Relaxed structures from a DFT study of N on O's site next to S on O's site in ZnO (P63mc)

They can include metastable forms and reference structures, such as a clean host or a free molecule. Learned potentials proposed many of the starting structures, and made any amorphous part.

A periodic cell (NO148SZn150, charge +1), relaxed in r2SCAN:
300
Lattice="16.1778 0 0 -8.0889 14.0103 0 0 0 15.6339" pbc="T T T"
Zn 6.554 1.82 0.007
Zn -1.773 4.739 0.019
Zn -3.289 7.491 -0.001
Zn -1.59 10.219 -0.001
Zn -3.111 12.918 0.008
Zn 6.482 13.121 0.002
Zn 4.965 4.636 0.066
Zn 1.341 4.793 0.093
Zn -6.443 12.818 0.095
Zn 3.476 1.241 0.37
O 6.494 1.847 1.984
O 0 1.888 1.984
O 9.725 1.87 1.967
O 12.949 1.879 1.963
O 4.821 4.632 1.989
O -1.668 4.694 1.992
O 1.564 4.683 2.038
O 8.058 4.661 1.965
O 11.291 4.682 1.974
O -3.27 7.488 1.975
O -0.018 7.471 1.973
O 3.223 7.458 1.972
O 6.439 7.456 1.959
O 9.676 7.481 1.97
O -4.871 10.291 1.971
O -1.623 10.259 1.974
O 1.623 10.264 1.969
O 4.856 10.273 1.97
O 8.078 10.285 1.963
O -6.464 13.092 1.988
O -3.217 13.059 1.982
O 0.016 13.062 1.97
O 3.25 13.074 1.973
O 6.481 13.085 1.975
O 3.297 1.768 2.193
Zn 8.133 0.916 2.603
Zn 11.342 0.932 2.598
Zn 14.556 0.945 2.601
Zn -0.072 3.748 2.64
Zn 3.184 3.706 2.6
Zn 6.468 3.711 2.628
Zn 9.685 3.733 2.603
Zn 12.899 3.739 2.61
Zn 4.831 6.524 2.614
Zn 8.066 6.532 2.596
Zn 11.295 6.547 2.606
Zn -1.649 6.563 2.611
Zn 1.598 6.564 2.638
Zn -3.25 9.349 2.613
Zn 0.005 9.339 2.606
Zn 3.242 9.334 2.598
Zn 6.465 9.327 2.599
Zn 9.692 9.344 2.608
Zn -4.83 12.139 2.644
Zn -1.581 12.116 2.616
Zn 1.64 12.131 2.602
Zn 4.864 12.14 2.606
Zn 8.067 12.136 2.63
Zn 1.564 0.944 2.677
Zn 4.978 0.87 2.75
O 1.601 0.924 4.634
O 8.106 0.924 4.576
O 11.33 0.93 4.574
O 14.553 0.931 4.576
O -0.027 3.74 4.605
O 3.221 3.727 4.582
O 6.465 3.729 4.591
O 9.692 3.733 4.577
O 12.92 3.737 4.582
O 1.609 6.546 4.603
O 4.847 6.527 4.581
O 8.077 6.537 4.571
O 11.307 6.544 4.58
O -1.636 6.552 4.583
O -3.246 9.35 4.585
O 0.002 9.342 4.578
O 3.241 9.338 4.573
O 6.472 9.335 4.573
O 9.697 9.346 4.581
O -4.854 12.141 4.599
O -1.607 12.133 4.585
O 1.628 12.137 4.577
O 4.863 12.14 4.58
O 8.089 12.139 4.59
O 4.888 0.908 4.687
Zn -0.025 1.872 5.225
Zn 3.239 1.86 5.214
Zn 6.518 1.87 5.241
Zn 9.721 1.867 5.21
Zn 12.94 1.87 5.212
Zn -1.65 4.685 5.211
Zn 1.604 4.67 5.205
Zn 4.84 4.659 5.211
Zn 8.084 4.675 5.213
Zn 11.305 4.675 5.21
Zn -3.257 7.479 5.213
Zn -0.017 7.477 5.214
Zn 3.236 7.476 5.21
Zn 6.464 7.47 5.209
Zn 9.689 7.475 5.211
Zn -4.865 10.267 5.232
Zn -1.617 10.263 5.217
Zn 1.624 10.27 5.208
Zn 4.856 10.273 5.21
Zn 8.079 10.27 5.226
Zn -6.475 13.06 5.242
Zn 0.014 13.068 5.215
Zn 3.244 13.075 5.207
Zn 6.47 13.08 5.223
Zn -3.223 13.03 5.256
O -0.012 1.869 7.191
O 3.242 1.863 7.196
O 6.502 1.869 7.202
O 9.717 1.867 7.185
O 12.944 1.871 7.185
O -1.64 4.683 7.182
O 1.609 4.674 7.183
O 4.857 4.671 7.187
O 8.09 4.676 7.186
O 11.313 4.676 7.185
O -3.251 7.48 7.187
O -0.014 7.477 7.184
O 3.238 7.479 7.181
O 6.471 7.477 7.184
O 9.695 7.479 7.187
O -4.862 10.277 7.204
O -1.618 10.268 7.19
O 1.622 10.272 7.183
O 4.857 10.276 7.186
O 8.084 10.28 7.2
O -3.232 13.044 7.217
O -6.47 13.062 7.207
O 0.009 13.071 7.189
O 3.245 13.077 7.184
O 6.479 13.078 7.197
Zn 1.606 0.93 7.789
Zn 4.878 0.919 7.772
Zn 8.113 0.924 7.828
Zn 11.333 0.933 7.817
Zn 14.554 0.935 7.828
Zn -0.023 3.743 7.786
Zn 3.23 3.741 7.789
Zn 6.478 3.737 7.811
Zn 9.703 3.734 7.815
Zn 12.928 3.738 7.813
Zn -1.632 6.547 7.812
Zn 4.852 6.545 7.803
Zn 8.084 6.541 7.819
Zn 11.313 6.542 7.813
Zn 1.612 6.552 7.787
Zn -3.239 9.343 7.821
Zn 0.005 9.342 7.815
Zn 3.24 9.344 7.816
Zn 6.469 9.341 7.824
Zn 9.699 9.34 7.827
Zn -1.599 12.131 7.829
Zn 1.631 12.139 7.812
Zn 4.859 12.142 7.817
Zn 8.087 12.144 7.846
Zn -4.859 12.137 7.854
O 4.904 0.906 9.743
O 1.602 0.932 9.762
O 8.113 0.926 9.8
O 11.339 0.935 9.794
O 14.564 0.941 9.801
O -0.032 3.74 9.758
O 3.232 3.75 9.774
O 6.483 3.725 9.788
O 9.704 3.734 9.791
O 12.928 3.738 9.788
O 8.081 6.539 9.798
O 11.312 6.544 9.791
O -1.63 6.55 9.787
O 1.613 6.568 9.761
O 4.853 6.553 9.781
O -3.244 9.348 9.798
O 0.006 9.343 9.79
O 3.245 9.343 9.793
O 6.476 9.345 9.803
O 9.702 9.345 9.806
O -1.598 12.133 9.802
O 1.637 12.139 9.788
O 4.868 12.146 9.795
O -4.86 12.155 9.832
O 8.102 12.155 9.827
Zn 3.265 1.833 10.267
Zn 1.579 4.692 10.324
Zn 0.006 1.885 10.413
Zn 6.489 1.854 10.413
Zn 9.725 1.868 10.421
Zn 12.95 1.876 10.427
Zn -1.636 4.68 10.407
Zn 4.872 4.681 10.354
Zn 8.093 4.669 10.418
Zn 11.317 4.676 10.414
Zn -3.248 7.476 10.416
Zn -0.009 7.475 10.412
Zn 3.23 7.475 10.413
Zn 6.468 7.477 10.423
Zn 9.698 7.474 10.422
Zn -4.858 10.277 10.428
Zn -1.614 10.264 10.415
Zn 1.624 10.273 10.415
Zn 4.855 10.281 10.421
Zn 8.088 10.282 10.43
Zn -3.214 13.072 10.417
Zn 0.022 13.069 10.418
Zn 3.248 13.079 10.418
Zn 6.473 13.091 10.43
Zn -6.469 13.108 10.457
O 3.327 1.815 12.217
O 1.571 4.695 12.296
O 4.868 4.669 12.348
O 6.499 1.849 12.396
O 0.035 1.902 12.385
O 9.733 1.865 12.399
O 12.97 1.876 12.407
O -1.648 4.692 12.379
O 8.08 4.666 12.399
O 11.307 4.68 12.391
O -3.261 7.483 12.394
O -0.013 7.47 12.39
O 3.229 7.461 12.397
O 6.454 7.47 12.408
O 9.685 7.481 12.403
O -4.864 10.29 12.412
O -1.613 10.257 12.391
O 1.63 10.267 12.394
O 4.855 10.281 12.401
O 8.086 10.299 12.415
O -3.204 13.056 12.399
O 0.031 13.066 12.396
O 3.257 13.078 12.396
O 6.485 13.102 12.413
O -6.454 13.153 12.46
Zn 3.217 3.708 12.684
Zn 4.874 0.92 13.012
Zn 8.121 0.921 13.018
Zn 11.354 0.934 13.021
Zn 1.705 1.033 13.034
Zn 14.606 0.968 13.025
Zn 6.467 3.714 12.994
Zn 9.703 3.731 13.014
Zn 12.927 3.748 13.015
Zn -0.025 3.772 13.019
Zn 1.602 6.527 13.002
Zn 4.839 6.521 13.006
Zn 8.076 6.532 13.018
Zn 11.307 6.543 13.02
Zn -1.639 6.551 13.016
Zn -3.238 9.347 13.012
Zn 0.011 9.335 13.01
Zn 3.243 9.333 13.018
Zn 6.469 9.344 13.013
Zn 9.699 9.345 13.022
Zn -1.581 12.124 13.002
Zn 1.648 12.134 13.019
Zn -4.838 12.162 12.999
Zn 4.872 12.151 13.023
Zn 8.104 12.175 13.006
N 1.909 1.667 14.927
S 2.831 3.27 14.911
O 5.017 0.774 14.995
O 8.157 0.905 14.998
O 11.379 0.928 15.001
O 14.652 0.975 15.017
O 6.47 3.681 14.987
O 9.681 3.722 14.993
O 12.864 3.74 14.992
O -0.193 3.843 14.99
O 4.803 6.437 15.002
O 8.05 6.523 15.002
O -1.668 6.589 14.997
O 1.58 6.563 14.991
O 11.282 6.551 15.001
O 0.029 9.336 14.989
O 3.258 9.312 15
O 6.454 9.314 14.997
O -3.238 9.354 14.995
O 9.687 9.353 15.006
O -4.816 12.142 15.003
O -1.52 12.069 14.982
O 1.674 12.122 14.998
O 4.898 12.147 15.005
O 8.106 12.164 15.004
Zn 9.762 1.858 15.622
Zn 12.99 1.881 15.618
Zn 0.065 1.981 15.626
Zn 8.086 4.656 15.623
Zn 11.27 4.683 15.632
Zn 6.426 7.448 15.617
Zn -0.044 7.493 15.63
Zn 3.214 7.453 15.632
Zn 9.662 7.475 15.627
Zn -4.853 10.235 15.631
Zn 1.643 10.26 15.625
Zn 4.851 10.281 15.629
Zn 8.05 10.255 15.623
Zn 0.062 13.051 15.624
Zn 3.272 13.075 15.63

A periodic cell (NO148SZn150, net moment 1 μB), relaxed in r2SCAN:
300
Lattice="16.1778 0 0 -8.0889 14.0103 0 0 0 15.6339" pbc="T T T"
Zn 9.706 1.873 -0.001
Zn -1.631 4.671 0.003
Zn 4.865 4.671 0.003
Zn -3.234 7.46 0.007
Zn 0.004 7.463 0.002
Zn 3.231 7.463 0.002
Zn 6.469 7.46 0.007
Zn -4.848 10.234 0.041
Zn 8.083 10.234 0.041
Zn -1.611 10.266 0.006
Zn 1.617 10.269 0.004
Zn 4.846 10.266 0.006
Zn -6.472 13.092 0.007
Zn -3.203 13.084 0.027
Zn 0.01 13.079 0.004
Zn 3.225 13.079 0.004
Zn 6.438 13.084 0.027
O -0.012 1.864 1.961
O 3.246 1.864 1.961
O 6.48 1.871 1.971
O 9.706 1.869 1.977
O 12.932 1.871 1.971
O -1.624 4.668 1.978
O 1.617 4.665 1.969
O 4.859 4.668 1.978
O 8.09 4.67 1.976
O 11.322 4.67 1.975
O -3.234 7.462 1.982
O 0 7.467 1.979
O 3.234 7.467 1.979
O 6.468 7.462 1.982
O 9.706 7.462 1.975
O -4.848 10.249 2.011
O 8.082 10.249 2.011
O -1.612 10.267 1.982
O 1.617 10.271 1.981
O 4.847 10.267 1.982
O -6.472 13.045 2.003
O -3.222 13.074 2
O 0.005 13.077 1.98
O 3.23 13.077 1.98
O 6.456 13.074 2
Zn 1.617 0.921 2.569
Zn 4.865 0.937 2.598
Zn 8.092 0.933 2.607
Zn 11.32 0.933 2.607
Zn 14.548 0.937 2.598
Zn -0.002 3.732 2.586
Zn 3.236 3.732 2.586
Zn 6.476 3.735 2.605
Zn 9.706 3.736 2.605
Zn 12.936 3.735 2.605
Zn -1.615 6.533 2.609
Zn 1.617 6.53 2.602
Zn 4.85 6.533 2.609
Zn 8.089 6.535 2.609
Zn 11.323 6.535 2.609
Zn -3.221 9.326 2.617
Zn 0.004 9.333 2.61
Zn 3.231 9.333 2.61
Zn 6.455 9.326 2.617
Zn 9.706 9.322 2.621
Zn -4.844 12.129 2.603
Zn -1.605 12.133 2.61
Zn 1.617 12.138 2.61
Zn 4.839 12.133 2.61
Zn 8.079 12.129 2.603
O 1.617 0.937 4.559
O 4.862 0.938 4.571
O 8.09 0.934 4.583
O 11.322 0.934 4.583
O 14.55 0.938 4.571
O -0.002 3.741 4.563
O 3.236 3.741 4.563
O 6.473 3.736 4.581
O 9.706 3.737 4.582
O 12.939 3.736 4.581
O -1.617 6.538 4.584
O 1.617 6.538 4.578
O 4.852 6.538 4.585
O 8.089 6.537 4.586
O 11.323 6.537 4.586
O -3.226 9.333 4.591
O 0.002 9.337 4.586
O 3.232 9.337 4.586
O 6.46 9.333 4.591
O 9.706 9.33 4.593
O -4.846 12.137 4.587
O -1.608 12.136 4.585
O 1.617 12.14 4.586
O 4.842 12.136 4.585
O 8.081 12.137 4.587
Zn -0.006 1.872 5.176
Zn 3.24 1.872 5.176
Zn 6.474 1.87 5.212
Zn 9.706 1.87 5.21
Zn 12.938 1.87 5.211
Zn -1.618 4.668 5.203
Zn 1.617 4.668 5.196
Zn 4.853 4.668 5.203
Zn 8.089 4.67 5.211
Zn 11.323 4.669 5.211
Zn -3.235 7.467 5.216
Zn 0.001 7.47 5.211
Zn 3.233 7.47 5.211
Zn 6.47 7.467 5.216
Zn 9.706 7.465 5.223
Zn -4.85 10.264 5.198
Zn -1.613 10.272 5.218
Zn 1.617 10.273 5.213
Zn 4.847 10.272 5.218
Zn 8.085 10.264 5.198
Zn -6.472 13.076 5.181
Zn -3.225 13.08 5.189
Zn 0.003 13.078 5.214
Zn 3.231 13.078 5.214
Zn 6.46 13.08 5.189
O -0.02 1.884 7.152
O 3.254 1.884 7.152
O 6.473 1.872 7.187
O 9.706 1.872 7.186
O 12.939 1.872 7.187
O -1.623 4.676 7.179
O 1.617 4.674 7.173
O 4.857 4.676 7.18
O 8.09 4.674 7.188
O 11.322 4.673 7.188
O -3.237 7.473 7.192
O 0.001 7.475 7.188
O 3.234 7.475 7.188
O 6.472 7.473 7.192
O 9.706 7.474 7.198
O -4.853 10.26 7.175
O -1.618 10.276 7.194
O 1.617 10.275 7.19
O 4.852 10.276 7.194
O 8.088 10.26 7.175
O -6.472 13.082 7.171
O -3.22 13.087 7.166
O 0.002 13.08 7.189
O 3.232 13.08 7.189
O 6.454 13.087 7.166
Zn 1.617 0.97 7.725
Zn -4.833 12.136 7.747
Zn 8.068 12.136 7.747
Zn 4.853 0.938 7.809
Zn 8.09 0.937 7.814
Zn 11.323 0.937 7.814
Zn 14.559 0.938 7.809
Zn -0.003 3.745 7.801
Zn 3.237 3.745 7.801
Zn 6.471 3.74 7.811
Zn 9.706 3.738 7.814
Zn 12.941 3.74 7.811
Zn -1.617 6.541 7.811
Zn 1.617 6.538 7.813
Zn 4.852 6.541 7.811
Zn 8.089 6.539 7.819
Zn 11.324 6.539 7.819
Zn -3.235 9.341 7.819
Zn 0 9.341 7.818
Zn 3.234 9.341 7.818
Zn 6.469 9.341 7.819
Zn 9.706 9.344 7.822
Zn -1.615 12.146 7.816
Zn 1.617 12.142 7.815
Zn 4.85 12.146 7.816
O 1.617 0.998 9.694
O -4.829 12.137 9.724
O 8.063 12.137 9.724
O 4.846 0.933 9.789
O 8.087 0.939 9.791
O 11.325 0.939 9.791
O 14.566 0.933 9.789
O 6.473 3.739 9.788
O 9.706 3.74 9.79
O 12.94 3.739 9.788
O -0.003 3.759 9.775
O 3.237 3.759 9.775
O -1.62 6.549 9.787
O 1.617 6.546 9.791
O 4.854 6.549 9.787
O 8.092 6.545 9.796
O 11.32 6.545 9.796
O -3.236 9.348 9.796
O 0 9.344 9.795
O 3.235 9.344 9.795
O 6.471 9.348 9.796
O 9.706 9.359 9.804
O -1.617 12.145 9.792
O 1.617 12.144 9.79
O 4.851 12.145 9.792
Zn -6.472 13.109 10.166
Zn 0.004 1.886 10.396
Zn 3.23 1.886 10.396
Zn 6.466 1.87 10.415
Zn 9.706 1.873 10.417
Zn 12.946 1.87 10.415
Zn -1.623 4.68 10.409
Zn 1.617 4.677 10.417
Zn 4.857 4.68 10.409
Zn 8.09 4.675 10.418
Zn 11.323 4.675 10.418
Zn -3.238 7.478 10.415
Zn -0.002 7.476 10.418
Zn 3.236 7.476 10.418
Zn 6.473 7.478 10.415
Zn 9.706 7.486 10.424
Zn -4.85 10.294 10.425
Zn -1.617 10.279 10.422
Zn 1.617 10.278 10.42
Zn 4.852 10.279 10.422
Zn 8.084 10.294 10.425
Zn -3.24 13.074 10.423
Zn 0.001 13.081 10.414
Zn 3.233 13.081 10.414
Zn 6.475 13.074 10.423
O 6.476 1.875 12.391
O 9.706 1.877 12.394
O 12.936 1.875 12.391
O -0.054 1.972 12.366
O 3.289 1.972 12.366
O -1.649 4.702 12.385
O 1.617 4.688 12.399
O 4.884 4.702 12.385
O 8.095 4.676 12.395
O 11.317 4.677 12.395
O -3.238 7.461 12.392
O -0.001 7.475 12.397
O 3.235 7.475 12.397
O 6.472 7.461 12.392
O 9.706 7.485 12.402
O -4.816 10.234 12.406
O 8.05 10.234 12.406
O -1.606 10.271 12.403
O 1.617 10.276 12.399
O 4.841 10.271 12.403
O -3.159 13.074 12.402
O 0.024 13.088 12.39
O 3.211 13.088 12.39
O 6.393 13.074 12.402
S -6.472 13.16 12.441
Zn 4.848 0.94 13.009
Zn 8.09 0.942 13.02
Zn 11.322 0.942 13.02
Zn 14.564 0.94 13.009
Zn 6.48 3.739 13.019
Zn 9.706 3.74 13.024
Zn 12.932 3.739 13.019
Zn -0.035 3.818 13.035
Zn 3.269 3.818 13.035
Zn 8.094 6.542 13.023
Zn 11.318 6.542 13.023
Zn -1.621 6.554 13.03
Zn 1.617 6.554 13.03
Zn 4.856 6.554 13.03
Zn -3.202 9.307 13.038
Zn 0.008 9.338 13.031
Zn 3.226 9.338 13.031
Zn 6.437 9.307 13.038
Zn 9.706 9.356 13.031
Zn -1.557 12.136 13.037
Zn 1.617 12.14 13.031
Zn 4.792 12.136 13.037
Zn 1.617 1.299 13.139
Zn -4.652 12.039 13.143
Zn 7.886 12.039 13.143
O 4.903 0.926 14.991
O 8.102 0.929 14.999
O 11.311 0.929 14.999
O 14.509 0.926 14.991
O -0.019 3.735 15.01
O 3.254 3.735 15.01
O 6.479 3.742 14.998
O 9.706 3.738 15.003
O 12.933 3.742 14.998
O -1.616 6.537 15.007
O 1.617 6.524 15.006
O 4.851 6.537 15.007
O 8.087 6.539 15.002
O 11.325 6.539 15.002
O -3.226 9.327 15.014
O 0.004 9.33 15.008
O 3.23 9.33 15.008
O 6.46 9.327 15.014
O 9.706 9.337 15.012
O -1.601 12.132 15.014
O 1.617 12.133 15.007
O 4.835 12.132 15.014
N 1.617 0.954 15.061
O -4.813 12.106 15.098
O 8.047 12.106 15.098
Zn -0.039 1.832 15.607
Zn 3.273 1.832 15.607
Zn 6.497 1.877 15.626
Zn 12.915 1.877 15.626
Zn 1.617 4.647 15.625
Zn 8.093 4.674 15.632
Zn 11.319 4.674 15.632
Zn 9.706 7.466 15.631

A periodic cell (NO148SZn150, charge -1), relaxed in r2SCAN:
300
Lattice="16.1778 0 0 -8.0889 14.0103 0 0 0 15.6339" pbc="T T T"
Zn 6.51 1.918 0.008
Zn 9.711 1.874 0.005
Zn 12.92 1.881 0.005
Zn -1.636 4.671 0.007
Zn 8.091 4.666 0.008
Zn 11.316 4.658 0.007
Zn -3.216 7.401 0.013
Zn 9.681 7.401 0.013
Zn 0.059 13.089 0.005
Zn 3.242 13.083 0.001
Zn -4.849 9.995 0.099
Zn -3.049 13.203 0.073
Zn -6.677 13.259 0.057
O -0.039 1.898 2.009
O 3.26 1.886 1.999
O 6.491 1.881 1.988
O 9.707 1.872 1.984
O 12.921 1.875 1.985
O -1.635 4.68 1.987
O 1.615 4.681 1.968
O 4.864 4.684 1.979
O 8.093 4.669 1.985
O 11.318 4.668 1.985
O -3.235 7.456 1.991
O -0.001 7.474 1.974
O 3.236 7.477 1.977
O 6.472 7.471 1.978
O 9.7 7.453 1.991
O -1.615 10.271 1.976
O 1.62 10.275 1.976
O 4.849 10.274 1.974
O 8.086 10.262 1.98
O -3.188 13.097 2.041
O 0.017 13.078 1.985
O 3.232 13.08 1.98
O 6.451 13.078 1.978
O -4.85 10.206 2.057
O -6.509 13.076 2.059
Zn -4.854 12.137 2.536
Zn 8.094 0.934 2.611
Zn 11.318 0.933 2.613
Zn 14.548 0.939 2.595
Zn 1.61 0.969 2.56
Zn 4.86 0.965 2.621
Zn 3.236 3.748 2.582
Zn 6.469 3.746 2.611
Zn 9.705 3.734 2.616
Zn 12.938 3.736 2.612
Zn -0.004 3.754 2.598
Zn -1.608 6.538 2.614
Zn 1.619 6.54 2.595
Zn 4.851 6.545 2.605
Zn 8.077 6.532 2.617
Zn 11.323 6.532 2.616
Zn -3.204 9.317 2.639
Zn 0.006 9.338 2.597
Zn 3.236 9.341 2.604
Zn 6.463 9.339 2.598
Zn 9.677 9.317 2.636
Zn -1.588 12.13 2.625
Zn 1.627 12.137 2.612
Zn 4.846 12.14 2.603
Zn 8.06 12.131 2.612
O -4.846 12.135 4.547
O 1.614 0.948 4.565
O 4.864 0.943 4.6
O 8.095 0.935 4.588
O 11.318 0.932 4.591
O 14.543 0.934 4.58
O 6.473 3.743 4.588
O 9.704 3.736 4.594
O 12.937 3.739 4.59
O -0.003 3.754 4.582
O 3.237 3.756 4.57
O -1.614 6.541 4.591
O 1.618 6.547 4.576
O 4.852 6.545 4.585
O 8.083 6.536 4.593
O 11.323 6.533 4.593
O -3.222 9.329 4.61
O 0.008 9.338 4.577
O 3.235 9.341 4.584
O 6.461 9.335 4.578
O 9.696 9.328 4.608
O -1.601 12.135 4.6
O 1.622 12.139 4.589
O 4.843 12.137 4.582
O 8.07 12.133 4.593
Zn -6.468 13.08 5.147
Zn -0.007 1.874 5.172
Zn 3.23 1.882 5.171
Zn 6.48 1.875 5.21
Zn 9.707 1.869 5.221
Zn 12.937 1.87 5.211
Zn -1.621 4.672 5.212
Zn 1.619 4.677 5.199
Zn 4.851 4.675 5.207
Zn 8.087 4.67 5.222
Zn 11.322 4.667 5.222
Zn -3.236 7.46 5.221
Zn 0.004 7.473 5.214
Zn 3.234 7.474 5.211
Zn 6.467 7.474 5.217
Zn 9.704 7.46 5.221
Zn -4.854 10.278 5.186
Zn -1.604 10.269 5.216
Zn 1.619 10.272 5.215
Zn 4.851 10.274 5.214
Zn 8.075 10.27 5.208
Zn -3.239 13.072 5.177
Zn 0.01 13.081 5.216
Zn 3.236 13.076 5.218
Zn 6.46 13.081 5.2
O -6.474 13.074 7.14
O -0.014 1.877 7.153
O 3.238 1.883 7.15
O 6.484 1.876 7.184
O 9.707 1.869 7.197
O 12.934 1.872 7.187
O -1.624 4.673 7.188
O 1.618 4.678 7.176
O 4.856 4.676 7.184
O 8.089 4.671 7.197
O 11.322 4.668 7.197
O -3.236 7.461 7.194
O 0.002 7.474 7.191
O 3.234 7.474 7.19
O 6.469 7.474 7.194
O 9.705 7.46 7.194
O -4.853 10.267 7.171
O -1.607 10.269 7.188
O 1.619 10.273 7.193
O 4.851 10.274 7.191
O 8.078 10.266 7.18
O -3.23 13.075 7.163
O 0.01 13.081 7.191
O 3.235 13.076 7.195
O 6.458 13.079 7.174
Zn 1.615 0.943 7.744
Zn 4.85 0.943 7.768
Zn 8.089 0.936 7.824
Zn 11.325 0.934 7.823
Zn 14.559 0.937 7.798
Zn 0.002 3.737 7.797
Zn 3.233 3.739 7.802
Zn 6.467 3.738 7.821
Zn 9.705 3.736 7.826
Zn 12.943 3.735 7.821
Zn -1.614 6.536 7.823
Zn 1.618 6.536 7.821
Zn 4.85 6.538 7.821
Zn 8.084 6.538 7.825
Zn 11.324 6.534 7.827
Zn -3.23 9.336 7.792
Zn 0.004 9.338 7.829
Zn 3.236 9.34 7.823
Zn 6.467 9.341 7.827
Zn 9.699 9.337 7.789
Zn -4.857 12.146 7.77
Zn -1.613 12.142 7.792
Zn 1.62 12.141 7.824
Zn 4.855 12.143 7.822
Zn 8.084 12.145 7.771
O 1.616 0.956 9.712
O 4.856 0.953 9.74
O 8.067 12.133 9.743
O 8.087 0.934 9.799
O 11.324 0.936 9.798
O 14.555 0.931 9.769
O 0.001 3.746 9.768
O 3.233 3.744 9.773
O 6.468 3.739 9.795
O 9.706 3.736 9.801
O 12.941 3.735 9.795
O -1.614 6.536 9.797
O 1.618 6.538 9.795
O 4.852 6.539 9.796
O 8.084 6.537 9.8
O 11.323 6.537 9.801
O -3.217 9.328 9.765
O 0.002 9.339 9.804
O 3.237 9.34 9.799
O 6.47 9.341 9.801
O 9.687 9.33 9.763
O -4.85 12.142 9.751
O -1.6 12.133 9.766
O 1.621 12.141 9.8
O 4.853 12.142 9.796
Zn -4.855 10.253 10.336
Zn -6.496 13.101 10.317
Zn -3.218 13.096 10.338
Zn 0.005 1.868 10.389
Zn 3.227 1.864 10.392
Zn 6.46 1.867 10.421
Zn 9.705 1.866 10.429
Zn 12.951 1.864 10.425
Zn -1.611 4.663 10.421
Zn 1.617 4.662 10.424
Zn 4.843 4.666 10.425
Zn 8.085 4.668 10.425
Zn 11.326 4.668 10.429
Zn -3.232 7.471 10.424
Zn 0.002 7.469 10.429
Zn 3.234 7.47 10.428
Zn 6.468 7.474 10.428
Zn 9.703 7.474 10.424
Zn -1.621 10.277 10.425
Zn 1.619 10.274 10.43
Zn 4.855 10.277 10.43
Zn 8.092 10.286 10.422
Zn 0 13.075 10.425
Zn 3.239 13.078 10.426
Zn 6.478 13.081 10.421
O -0.017 1.879 12.338
O 3.242 1.862 12.346
O -4.852 10.227 12.299
O -6.508 13.097 12.264
O -3.198 13.103 12.303
O 6.47 1.869 12.393
O 9.705 1.867 12.403
O 12.941 1.867 12.397
O -1.619 4.668 12.392
O 1.619 4.664 12.396
O 4.846 4.67 12.397
O 8.087 4.668 12.399
O 11.323 4.668 12.404
O -3.235 7.466 12.398
O 0.003 7.475 12.404
O 3.233 7.473 12.402
O 6.468 7.478 12.403
O 9.705 7.467 12.398
O -1.628 10.281 12.404
O 1.616 10.272 12.405
O 4.856 10.275 12.405
O 8.102 10.286 12.399
O 0.003 13.076 12.399
O 3.238 13.077 12.4
O 6.474 13.083 12.393
Zn -4.867 12.154 12.75
Zn 4.832 0.934 13.03
Zn 8.08 0.935 13.027
Zn 11.329 0.935 13.028
Zn 14.584 0.947 13.034
Zn 0.003 3.712 13.03
Zn 3.229 3.701 13.035
Zn 6.461 3.734 13.021
Zn 9.703 3.735 13.027
Zn 12.948 3.733 13.025
Zn -1.614 6.53 13.023
Zn 1.618 6.525 13.031
Zn 4.85 6.533 13.029
Zn 8.084 6.538 13.022
Zn 11.325 6.538 13.027
Zn -3.252 9.343 13.027
Zn -0.009 9.343 13.032
Zn 3.238 9.34 13.031
Zn 9.72 9.347 13.026
Zn 6.485 9.352 13.03
Zn 1.62 12.143 13.025
Zn 4.866 12.15 13.025
Zn -1.634 12.158 13.028
Zn 8.118 12.173 13.034
Zn 1.607 0.926 13.09
O 8.104 0.942 15.007
O 11.311 0.935 15.005
N 1.567 1.01 15.001
O 4.919 1.007 15.003
O 14.507 0.956 15.006
O 9.702 3.736 15.006
O 12.925 3.744 15.004
O -0.035 3.796 14.996
O 3.26 3.762 15.004
O 6.483 3.765 14.997
O -1.601 6.527 14.997
O 1.622 6.538 15.007
O 4.855 6.55 15.004
O 8.065 6.517 14.999
O 11.321 6.52 15.009
O -3.189 9.246 15.003
O 9.669 9.245 15.004
O 0 9.341 15.01
O 3.238 9.338 15.008
O 6.472 9.336 15.007
S -4.855 12.091 14.997
O -1.536 12.149 15.006
O 1.644 12.134 15.001
O 4.834 12.137 15.001
O 8.002 12.119 15.004
Zn 3.178 1.83 15.604
Zn 0.007 1.897 15.617
Zn 1.62 4.646 15.612
Zn 4.856 4.678 15.63
Zn 0.006 7.468 15.625
Zn 3.234 7.468 15.629
Zn 6.468 7.476 15.631
Zn -1.63 10.28 15.623
Zn 1.62 10.27 15.628
Zn 4.859 10.275 15.625
Zn 8.104 10.275 15.627
Zn 6.434 13.106 15.625
